hydroxylated anatase TiO2(001), with 4.7 terminal OH per nm², N atom (bonded to 2 N, and to Ti of the surface) of intact adsorbed benzotriazole, coverage 0.78 per nm² / r2SCAN on r2SCAN+rVV10 geometries (remark: the real surface's full reconstruction is left out) / ground-state Bader charge of N: -0.16 e / net Bader charge of the core-ionized nitrogen atom, core-hole charge included: -0.43 e / Bader electron gain ΔN of the adsorbate in response to core ionization (overestimates the transferred charge): 0.14
c-BN, complex formed by C incorporated on the N sublattice and C incorporated on the N sublattice, charge state 0 / r2SCAN / mean Bader charge on 2 N atoms at 3.8 Å from the defect centre: -2.15 e
bare TiN(100), N atom (in C6H18N3Sn; bonded to 2 C and Sn, and to Ti of the surface; one of 3 alike) of the adsorbed product of the step Sn(NMe2)4 → Sn(NMe2)3* + NMe2*, coverage 0.86 per nm² / r2SCAN on r2SCAN+rVV10 geometries (remark: the product may have lower forms) / ground-state Bader charge of N: -1.23 e / full span of initial-state N 1s XPS shifts within the set of like atoms (highest − lowest): 0.16 eV
hydroxylated h-La2O3(0001) with 10.0 OH nm⁻², N atom (in C6H17HfN2O; bonded to 2 C and Hf; accepting an H bond from O; one of 2 alike) of the adsorbed product of the step O-Hf(NEtMe)3* + H2O → O-Hf(NEtMe)2(OH)* + HNEtMe (earlier: Hf(NEtMe)4 binds at O-H and loses NEtMe as HNEtMe), adsorbate coverage of 0.83 per nm² / r2SCAN on r2SCAN+rVV10 geometries (remark: one of several forms of this termination; the surface is metastable, as it has a lower form; the product may have lower forms) / ground-state Bader charge of N: -1.30 e / full span of initial-state N 1s XPS shifts within the set of like atoms (highest − lowest): 0.28 eV
quartz-type GeO2, complex formed by N incorporated on the O sublattice and N incorporated on the O sublattice, charge 0, atom: N with 1 N at 1.50 Å and 2 Ge at 1.85 to 1.86 Å, part of the defect / r2SCAN / ground-state Bader charge of N: -1.05 e
wurtzite AlN (P63mc), Ca on Al's site next to interstitial H, charge 0, atom: N with 3 Al at 1.83 to 1.84 Å and 1 Ca at 2.19 Å, 2.2 Å from the defect / r2SCAN / ground-state Bader charge of N: -2.30 e / N Bader charge variation ΔQ with respect to the perfect lattice: 0.10 e
pristine β-Si3N4(0001), N atom (bonded to C and W, and to Si of the surface) of intact adsorbed W(NtBu)2(NMe2)2, adsorbate coverage of 0.67 per nm² / r2SCAN on r2SCAN+rVV10 geometries (remark: the surface is metastable, as it has a lower form; partly dissociated, with a bond stretched by over 18%; less sure, as electrons probably drifted into a level that the hole pulls down) / net Bader charge of the core-ionized nitrogen atom, core-hole charge included: -1.34 e / Bader electron gain ΔN of the adsorbate in response to core ionization (overestimates the transferred charge): 0.32
pristine Al(111), N atom (in H3N2; bonded to H and N, and to 2 Al of the surface) of the adsorbed product of the step N2H4 → NHNH2* + H* (N2H4 dissociates at a bond to H), adsorbate coverage of 0.91 per nm² / r2SCAN on r2SCAN+rVV10 geometries (remark: the product may have lower forms) / ground-state Bader charge of N: -1.27 e / net Bader charge of the core-ionized nitrogen atom, core-hole charge included: -1.13 e / Bader electron gain ΔN of the adsorbate in response to core ionization (overestimates the transferred charge): 0.46
a-SiO2 with F coverage of 4.1 nm⁻², N atom (bonded to 3 C, and to Si of the surface) of intact adsorbed NMe3, adsorbate coverage of 0.69 per nm² / r2SCAN on r2SCAN+rVV10 geometries (remark: one small patch, and a learned potential made the glass; the surface is metastable, as it has a lower form) / ground-state Bader charge of N: -1.21 e / net Bader charge of the core-ionized nitrogen atom, core-hole charge included: -1.17 e / Bader electron gain ΔN of the adsorbate in response to core ionization (overestimates the transferred charge): 0.12
(-111)-oriented monoclinic ZrO2 after surface hydroxylation (4.5 × 10¹⁴ OH/cm² in bridging sites), N atom (bonded to 3 C, and to Zr of the surface) of intact adsorbed NMe3, adsorbate coverage of 0.75 per nm² / r2SCAN on r2SCAN+rVV10 geometries / ground-state Bader charge of N: -1.15 e / net Bader charge of the core-ionized nitrogen atom, core-hole charge included: -1.15 e / Bader electron gain ΔN of the adsorbate in response to core ionization (overestimates the transferred charge): 0.14
hydroxylated (-111) face of monoclinic-phase HfO2 bearing 2.3 terminal and 2.3 bridging OH groups per square nanometer, N atom (in C4H12N2Sb; bonded to 2 C and Sb, and to Hf of the surface; one of 2 alike) of the adsorbed product of the step O-H* + Sb(NMe2)3 → O-Sb(NMe2)2* + HNMe2, adsorbate coverage of 0.76 per nm² / r2SCAN on r2SCAN+rVV10 geometries (remark: the product may have lower forms) / ground-state Bader charge of N: -1.24 e / full span of initial-state N 1s XPS shifts within the set of like atoms (highest − lowest): 0.23 eV
bare InP(110), N atom (bonded to 3 H, and to In of the surface) of intact adsorbed NH3, coverage 0.68 per nm² / r2SCAN on r2SCAN+rVV10 geometries / ground-state Bader charge of N: -1.27 e / net Bader charge of the core-ionized nitrogen atom, core-hole charge included: -1.28 e / Bader electron gain ΔN of the adsorbate in response to core ionization (overestimates the transferred charge): 0.30
wurtzite GaN (P6_3mc), complex formed by As incorporated on the N sublattice and Zn incorporated on the Ga sublattice, charge state +1 / r2SCAN (remark: the ground state's spin is unsure) / mean Bader charge on 3 N atoms at 2.4 Å from the defect centre: -1.53 e / mean Bader charge on 3 Ga atoms at 2.9 Å from the defect centre: 1.43 e / Bader charge on a single N atom at 3.2 Å from the defect centre: -1.60 e / mean Bader charge on 3 Ga atoms at 3.3 Å from the defect centre: 1.63 e / mean Bader charge on 2 Ga atoms at 3.6 Å from the defect centre: 1.61 e / mean Bader charge on 2 Ga atoms at 3.8 Å from the defect centre: 1.60 e
pristine Cu(111), N atom (bonded to 2 C and Sb, and to Cu of the surface; one of 2 alike) of intact adsorbed Sb(NMe2)3, adsorbate coverage of 1.14 per nm² / r2SCAN on r2SCAN+rVV10 geometries / ground-state Bader charge of N: -1.18 e / net Bader charge of the core-ionized nitrogen atom, core-hole charge included: -1.18 e / Bader electron gain ΔN of the adsorbate in response to core ionization (overestimates the transferred charge): 0.71